Computed values

compound & symmetry & case & method & remark & result \\
\hline
Sc$_3$SeTe$_2$ & Immm & - & rMS-RPBEl & - & electronic density of states near the Fermi level (within about 0.2 eV) 0.638 states/eV per atom \\
W$_3$Ta$_2$C$_2$N$_3$ & P3m1 & - & DFT (PBEsol) & - & electronic density of states near the Fermi level (within about 0.2 eV) 0.211 states/eV per atom; Hill-averaged shear modulus G$_H$ 248.8 GPa; isotropic Young's modulus in the Voigt–Reuss–Hill (VRH) scheme 613.2 GPa; second-order elastic constant C$_{11}$ 697.2 GPa; second-order elastic constant C$_{12}$ 206.4 GPa; second-order elastic constant C$_{13}$ 199.7 GPa \\
NiCaCN & P4/nmm & - & HISS & - & electronic density of states near the Fermi level (within about 0.2 eV) 0.195 states/eV per atom \\
Ti$_2$CoAl$_3$ intermetallic & P4/mmm & constrained to the Mn$_2$CoAl$_3$ lattice & DFT (LDA) & - & electronic density of states near the Fermi level (within about 0.2 eV) 0.740 states/eV per atom \\
TaAu & P4/nmm & - & hybrid DFT (HSE06) & - & electronic density of states near the Fermi level (within about 0.2 eV) 0.765 states/eV per atom; mean Fermi velocity ⟨v$_F$⟩ 3.908 10⁵ m/s \\
scandium titanium palladium nitride ScTi$_2$PdN & I4/mcm & - & MS0 & - & electronic density of states near the Fermi level (within about 0.2 eV) 0.448 states/eV per atom \\
Ga$_2$Al$_3$PBi$_4$ & R3m & constrained to the Ga$_2$Al$_3$PSb$_4$ lattice & OFR2 & - & electronic density of states near the Fermi level (within about 0.2 eV) 0.041 states/eV per atom \\
Cu2GeSe2Te & Imm2 & - & DFT (r2SCAN) & - & electronic density of states near the Fermi level (within about 0.2 eV) 0.049 states/eV per atom \\
LaAg$_5$ intermetallic & F$\bar{4}$3m & - & DFT (PBEsol) & - & electronic density of states near the Fermi level (within about 0.2 eV) 0.539 states/eV per atom; Hill-averaged shear modulus G$_H$ 29.21 GPa; isotropic Young's modulus in the Voigt–Reuss–Hill (VRH) scheme 79.57 GPa; second-order elastic constant C$_{11}$ 132.2 GPa; second-order elastic constant C$_{12}$ 77.88 GPa; second-order elastic constant C$_{44}$ 30.66 GPa \\
WZrSe$_2$Te$_2$ & P2/m & - & rev-vdW-DF2 & - & electronic density of states near the Fermi level (within about 0.2 eV) 0.589 states/eV per atom \\
titanium iridium germanide TiIrGe & P$\bar{6}$m2 & ε_[0001] = +0.75%, uniaxial & optB88-vdW & - & electronic density of states near the Fermi level (within about 0.2 eV) 0.718 states/eV per atom; mean Fermi velocity ⟨v$_F$⟩ 3.934 10⁵ m/s; strain energy 1.026 meV per atom; uniaxial tensile stress (negative in compression) 2.178 GPa \\
Sc$_2$RuPt intermetallic & P4/mmm & +1% equibiaxial strain in (100) & hybrid DFT (HSE06) & doubtful & electronic density of states near the Fermi level (within about 0.2 eV) 0.182 states/eV per atom; mean Fermi velocity ⟨v$_F$⟩ 6.829 10⁵ m/s \\